crystal; symmetry; functional; net spin moment [μB per atom]
Sr2Ir3PtAs4; P-4m2; r²SCAN; 0.0
CsCu2Mn3Te6; C2/m, No. 12; r2SCAN+rVV10; 1.0
FrRb2PtO2; Pnnm; r2SCAN+rVV10; 0.0
Cu2Nb3S6; P3m1, No. 156; r2SCAN+rVV10; 0.0
Ce6Mg23Sb; Fm-3m, No. 225; r²SCAN; 0.1
MnFeSn4; I4/mcm; r²SCAN; 0.0
La2ScZn; Imm2; r²SCAN; 0.0
Ba2ZrMoO6; I4/mmm, No. 139; r2SCAN+U; 0.0
VSi2O6; C2/c, No. 15; r2SCAN+U; 0.1
NpBr4F; I4/m, No. 87; r2SCAN+rVV10; 0.3
Sc3VRu4; P4/mmm, No. 123; r²SCAN; 0.0
Pb2CoTeO6; P-1, No. 2; r2SCAN+U; 0.0
ScTaCo2; P4/mmm, No. 123; r²SCAN; 0.5
Ba2MgGa3; Imm2, No. 44; r²SCAN; 0.0
Sc2Ru5ZnSi2; P4/mbm; r²SCAN; 0.1
LaRhPdAs2; P4/nmm; r²SCAN; 0.0
CeMg; P4/mmm, No. 123; r²SCAN; 0.0
RbNa2MnCl6; P1, No. 1; r2SCAN+U+rVV10; 0.4
La5Bi2Sb2; Cmce, No. 64; r2SCAN+rVV10; 0.2
La2ScAl2; P4/mbm, No. 127; r²SCAN; 0.0
PbPu2O6; C2/m, No. 12; r²SCAN; 0.0
EuY2Te4; P2/m; r2SCAN+rVV10; 1.0
U3CrSb5; P63/mcm; r²SCAN; 1.2
PdPuI6; C2/m, No. 12; r2SCAN+rVV10; 0.0